Task: estimate the DFT (PBEsol) result for Cu6 Ni1 Zn1 (P4/mmm, tetragonal) (+0.75% biaxial strain in the (001) plane).
Answer: density of states within about 0.2 eV of the Fermi energy 0.354 states/eV per atom, E(ε) − E(0) 0.301 meV atom⁻¹ and mean in-plane stress (negative in compression) 0.864 GPa

Task: estimate the HISS result for C1 Mn6 N2 (P-31m, trigonal) (at 10 GPa).
Answer: density of states within about 0.2 eV of the Fermi energy 0.195 states/eV per atom, spin polarisation of the electronic states near the Fermi level 91.92 % and maximum atom-resolved spin moment 4.050 μB

Q: What does DFT (LDA) give for Co1 Cr3 (Pm-3n, cubic)?
A: The total magnetic moment per atom is 0.15 μB per atom.

Task: estimate the B1WC result for Cs2 F6 Mn1 (P-3m1, trigonal) (-1% biaxial strain in the (0001) plane).
Answer: total magnetic moment per atom 0.33 μB per atom

Q: What does PBEsol+SOC give for B1 La1 Pd3 (Pm-3m, cubic) (on the lattice of YbPd3B)?
A: The density of states within about 0.2 eV of the Fermi energy is 0.858 states/eV per atom.

Task: estimate the DFT (r2SCAN) result for K2TeBrCl5 (I4mm) (+2.4% uniaxial strain along [100]).
Answer: unit cell dimension c 10.29 Å, mass density 2.794 g/cc, ⟨dNN⟩ 2.800 Å, smallest first-neighbour distance of bromine 2.690 Å, maximum distance from Br to its first-shell neighbors 2.690 Å and avg. transverse strain εT -0.651 %

Experimentally, CdSiAs2 (I-42d) has a band gap of 1.52 eV.
Q: What does DFT (r2SCAN) give for chalcopyrite CdSiAs2 (I-42d, tetragonal)?
A: The theoretical electronic band gap is 1.09 eV.

Q: What does DFT (r2SCAN) give for Zr3Bi2P (Cmcm)?
A: The density of states within about 0.4 eV of the Fermi energy is 0.507 states/eV per atom, the G_Hill is 64.84 GPa, the VRH-averaged elastic modulus E is 161.6 GPa, the ν (Hill average) is 0.246, the vL (polycrystal) is 4.674 km s⁻¹ and the transverse acoustic velocity vT in polycrystalline form is 2.713 km s⁻¹.

Q: What does DFT (PBEsol) give for Cs3 Ge1 Sb3 (Cm, monoclinic) (on the lattice of Cs3PbSb3)?
A: The theoretical electronic band gap is 0.00 eV.

Q: What does DFT (r2SCAN) give for Co2 Rb1 Se2 (I4/mmm, tetragonal) (remark: doubtful: it relaxed to a cell whose proportions differ from the given one's by over 8%)?
A: The total magnetic moment per atom is 0.99 μB per atom.

Q: What does DFT (LDA) give for Co2 Ga2 Se5 (P-3m1, trigonal) (remark: doubtful)?
A: The elastic stiffness c44 is 13.69 GPa and the ν (Hill average) is 0.297.

Q: What does TASK give for Ba2CdSe2F2 (P-4m2)?
A: The harmonic average of the effective mass of holes over crystal directions is 1.100 m_0 and the median optical excitation energy is 7.477 eV.